Calculated properties

In6S3Se2Te (space group P3m1) / MACE-MPA-0+D3(BJ) (machine-learned potential) / B_0: 26 GPa
C6H4N2O (space group P2_1/c), P = 1 GPa / HSE06+D3 / longest center-to-vertex distance in the O coordination polyhedron: 1.284 Å / volumetric strain: -5.929 %
FMnN (space group Pmn2_1), P = 2 GPa / PBEsol (remark: doubtful: it relaxed to a cell whose proportions differ from the given one's by over 8%) / N(E) within ~0.2 eV of E_F: 0.530 states/eV per atom / maximum local spin moment: 1.656 μ_B
RuCo2Ni2 (space group C2/m) / r²SCAN (remark: doubtful: two programs disagree under PBEsol) / net magnetization: 1.16 μ_B/atom
Cu9Mn2Sb (space group P4/mmm), P = 3 GPa / OFR2 / N(E) within ~0.4 eV of E_F: 0.452 states/eV per atom / spin polarisation in the vicinity of the Fermi level: -39.03 % / maximum local spin moment: 3.794 μ_B
FeRh4 (space group R-3m), P = 4 GPa / TASK (remark: doubtful: the run may have ended in a false, metastable or unconverged electronic or spin state) / spin polarisation in the vicinity of the Fermi level: -12.57 % / maximum local spin moment: 3.213 μ_B
BaSrCrNbO6 (space group F-43m), spins alternating (001) planes / HSE06 / maximum local spin moment: 2.800 μ_B
La5SSe4 (space group I4/mmm) / r²SCAN / length of lattice vector a: 4.286 Å / unit-cell parameter c: 30.37 Å / volumetric mass density: 6.205 g/cc / mean nearest-neighbour distance: 3.003 Å
CTe2 (space group P4_2/mnm) / rev-vdW-DF2 / reciprocal of the direction-averaged inverse hole effective mass: 0.456 m_e
Co4Ta5W (space group P4/mmm) / HSE06 / heat of formation: 0.23 eV/atom
SrO4 (space group C2/c) / PBEsol / length of lattice vector a: 4.878 Å / unit-cell edge length b: 7.928 Å / unit-cell parameter c: 6.306 Å / volumetric mass density: 4.138 g/cc / mean nearest-neighbour distance: 1.578 Å / angle β between the conventional lattice vectors a and c: 93.55 °
ClH2LiO (space group Pmma) / DD-PBE0 / calculated direct gap E_g,dir: 8.896 eV